DFT results

compound	symmetry	case	method	remark	result
ZnEuCsO3	Cmcm	-	DFT-r2SCAN	-	valence band edge splitting ΔE_v between spin channels 1.02 eV; spin splitting between the conduction band edges 2.19 eV
Nb2GeB	P63/mmc	-	DFT-r2SCAN	-	plasma energy 4.71 eV; r.m.s. Fermi speed 5.18 ×10⁵ m/s; ρ·λ 13.6 ×10⁻¹⁶ Ω m²; minimum unscreened plasma frequency 3.27 eV; Drude plasma energy (maximum over directions) 6.71 eV; ρλ product along the best axis 7.51 ×10⁻¹⁶ Ω m²
α-Al2O3	-	-	DFT-r2SCAN	-	CBM effective mass 0.40 m_e
IrRhCo2Ti2Si2	P-4m2	-	DFT-r2SCAN	-	ε_2 at 0.5 eV excluding the intraband (Drude) term 0.01; ε_2 at 0.75 eV excluding the intraband (Drude) term 0.16; ε_2 at 1 eV excluding the intraband (Drude) term 1.3; ε_2 at 1.25 eV excluding the intraband (Drude) term 11; ε_2 at 1.5 eV excluding the intraband (Drude) term 21; ε_2 at 2 eV excluding the intraband (Drude) term 15
Cu3LaSi	I4mm	-	DFT-r2SCAN	metallic, and in good metals electrons carry most of the heat	bulk-to-shear modulus ratio 5.81; longitudinal acoustic velocity 4.28 km s⁻¹; shear-wave speed c_s 1.60 km s⁻¹; mean acoustic wave velocity 1.82 km s⁻¹; Θ_D 210 K; κ_min 0.63 W/(m K)
Ir2NiBa3O9	P63/mmc	-	DFT-HSE06	-	CBM effective mass 5.90 m_e
YSrSi4N7	P63mc	-	DFT-r2SCAN	-	modulus of elasticity in shear 112 GPa; Young's modulus 280 GPa; Poisson's ratio σ 0.25; crystallographic density D_x 4.18 g/cm3; bulk modulus 185 GPa; universal anisotropy index A^U 0.01
Ga4Mg4Sr3	Immm	-	DFT-r2SCAN	-	ε_2 at 0.5 eV excluding the intraband (Drude) term 38; ε_2 at 0.75 eV excluding the intraband (Drude) term 37; ε_2 at 1 eV excluding the intraband (Drude) term 29; ε_2 at 1.25 eV excluding the intraband (Drude) term 18; ε_2 at 1.5 eV excluding the intraband (Drude) term 19; ε_2 at 2 eV excluding the intraband (Drude) term 11
Ga6Fe6Mn	Immm	-	DFT-r2SCAN	-	saturation magnetic polarisation J_s 1.11 T; spin polarization P at the Fermi energy 37 %
TiGa2O5	C2/c	-	DFT-r2SCAN	-	elastic stiffness C11 307 GPa; elastic stiffness C12 172 GPa; elastic stiffness C13 153 GPa; elastic stiffness C22 372 GPa; elastic stiffness C23 159 GPa; elastic stiffness C33 339 GPa
SnTiCu2	Pmmn	-	DFT-r2SCAN	-	mean Cu Bader volume 15.1 Å³; mean Ti Bader volume 11.4 Å³; mean Sn Bader volume 21.2 Å³
Mg2SiTe4	Pnma	-	r²SCAN+rVV10	-	3p-projected electron count per Si site in the occupied bands 2.5; 5s-projected electron count per Te site in the occupied bands 1.8; VBM-referenced center of mass of the occupied Te 5s partial DOS -10.71 eV; 5p-projected electron count per Te site in the occupied bands 4.8; VBM-referenced center of mass of the occupied Te 5p partial DOS -2.16 eV
UAc2Rb3Se6	C2/m	-	r²SCAN+rVV10	-	magnetic moment 0.25 μB per atom
Fr3O4At	Imm2	-	DFT-HSE06	-	theoretical direct band gap 3.06 eV; theoretical band gap including spin-orbit coupling 2.85 eV; theoretical E_g^dir (with SOC) 2.90 eV
In4Ag9Ba	I4/mcm	-	DFT-r2SCAN	-	5p-projected electron count per In site in the occupied bands 2.6; band center ε_5p − E_F of occupied In states -2.67 eV
MgTlNaF6	P42nm	-	DFT-HSE06	-	theoretical direct band gap 5.57 eV; theoretical band gap including spin-orbit coupling 5.44 eV; theoretical E_g^dir (with SOC) 5.55 eV
Ga11Co4Mn9	Cm	-	DFT-r2SCAN	-	3d-projected electron count per Mn site in the occupied bands 5.6; band center ε_3d − E_F of occupied Mn states -3.18 eV; 3d-projected electron count per Co site in the occupied bands 8.0; band center ε_3d − E_F of occupied Co states -1.93 eV; 4s-projected electron count per Ga site in the occupied bands 1.2; band center ε_4s − E_F of occupied Ga states -7.27 eV
ZnRh2Cr	Fm-3m	-	DFT-r2SCAN	-	real part ε_1 of the complex permittivity for 633 nm light -1.9; imaginary dielectric function ε_2(633 nm) 33
C10H6O2N2F6	P-1	-	r²SCAN+rVV10	-	energy spacing of the two uppermost valence bands 0.86 eV
Bi2IrCa	P4/nmm	-	r²SCAN+rVV10	-	average volume per atom 24.8 Å³/atom
SrPd2GaSb	P4/nmm	121Sb Mössbauer spectrum	DFT-r2SCAN	-	Sb Mössbauer isomer shift with respect to InSb 1.29 mm/s; Sb quadrupole coupling constant -3.25 mm/s; electric field gradient (EFG) V_zz at antimony nuclei 7.42 ×10²¹ V/m²; quadrupole asymmetry parameter for antimony 0.00
Cu4LaP2	R-3m	-	DFT-r2SCAN	-	d_NN(Cu–P) 2.31 Å; d_NN(La–P) 3.02 Å
Na2Ag2USe4	C2/m	-	DFT-r2SCAN	-	CBM effective mass 2.90 m_e
C14H16CuN6S2	Cmc21	-	r²SCAN+rVV10	-	n-type DOS effective mass 9.2 m_e; 300 K effective density of conduction-band states N_C 7e+20 cm⁻³; splitting between the lowest CB and the next like-spin CB 0.00 eV; energy separation to the opposite-spin conduction band minimum 1.84 eV; m_h 2.9 m_e; hole DOS mass m_dh 1.9 m_e
MnCr5V6	Immm	-	DFT-r2SCAN	-	plasma energy 5.61 eV; r.m.s. Fermi speed 4.29 ×10⁵ m/s; ρ·λ 7.39 ×10⁻¹⁶ Ω m²; minimum unscreened plasma frequency 5.36 eV; Drude plasma energy (maximum over directions) 5.96 eV; ρλ product along the best axis 6.50 ×10⁻¹⁶ Ω m²
CaY2CSb	P4/mmm	-	DFT-r2SCAN	-	L* value 61; CIELAB a* 3; CIE b* -4; C* (CIELAB color) 5
Pd2PtAgB	P4/mmm	-	DFT-r2SCAN	-	Pd 4d partial density of states at the Fermi level per eV per Pd atom 0.085; Pt 5d partial density of states at the Fermi level per eV per Pt atom 0.076; Ag 4d partial density of states at the Fermi level per eV per Ag atom 0.011; B 2p partial density of states at the Fermi level per eV per B atom 0.089
AlCrMo	I4mm	-	DFT-r2SCAN	-	reflectance at 450 nm 51 %; reflectance at 550 nm 57 %; reflectance at 633 nm 55 %; reflectance at 650 nm 55 %
LaNpO6H2	P-1	-	DFT-r2SCAN	-	electric field gradient (EFG) V_zz at lanthanum nuclei -12.7 ×10²¹ V/m²; quadrupole asymmetry parameter for lanthanum 0.86; absolute value of eQV_zz/h at the lanthanum nucleus 63.1 MHz; frequency of the uppermost La NQR line 12.4 MHz; electric field gradient (EFG) V_zz at neptunium nuclei -65.3 ×10²¹ V/m²; quadrupole asymmetry parameter for neptunium 0.37
TbI3O9	P21/c	-	DFT-r2SCAN	-	d_NN(I–O) 1.81 Å; d_NN(Tb–O) 2.31 Å
V3LiI8	R-3m	-	r²SCAN+U+rVV10	-	mean Li Bader volume 3.9 Å³; mean V Bader volume 12.7 Å³; mean I Bader volume 42.9 Å³
CsHICl	Pm	-	r²SCAN+rVV10 shifted to the HSE06 gap	-	direct absorption onset at α = 1 μm⁻¹ 5.14 eV; theoretical absorption onset relative to the band gap 0.15 eV; direct absorption onset at α = 10 μm⁻¹ 5.76 eV; linear absorption coefficient (direct transitions, 589 nm) 0.00 per μm; ideal solar conversion efficiency of a 0.5 micron thick PV cell without phonon-assisted absorption 0.0 %